Computed values

We ran DFT-LDA on δ-AuSn in P63/mmc, hexagonal and found that its electronic DOS in a window of about ±0.4 eV centered on the Fermi energy is 0.330 states/eV per atom.

When La2MoSTe4 in Pm is calculated with r2SCAN+D3(BJ), the electronic DOS in a window of about ±0.4 eV centered on the Fermi energy is 0.622 states/eV per atom.